thermal ALD of Ru on Ru(0001) from Ru(acac)2(CO)2, then AlH3(N(CH3)3), doses: 10 Pa for 2 s then 100 Pa for 10 s, with 5 s purges, acac: acetylacetonate; a mean-field microkinetic model on optB88-vdW//rev-vdW-DF2 (worse than guessing on published processes) (remark: this model missed its lab check; the model has no sink for the precursor's carbon, so any that stays limits growth; the cycles deposit an excess of the co-reactant's metal, with solid AlN favoured; the co-reactant alone keeps depositing its own metal); net Ru loading per cycle at T = 200 °C 0.00 atoms/nm²